Simulation summary

Task: estimate the ωB97M-V/SMD//B3LYP-D4 result for the sixth transition state in the aqueous cleavage of the Si-N bond of Si(OSiH3)2(NH2)-NHSiH3 (a cluster model of silicon oxynitride) by water (helped by H3PO4) (3 further explicit waters, etchant at 1 mol/L, associative path; at this point: Si-N breaks).
Answer: Wiberg bond index of the Si–N bond to the leaving group 0.19, IAO-derived charge of the silicon center 1.90 e and IAO partial charge of the leaving nitrogen atom -0.98 e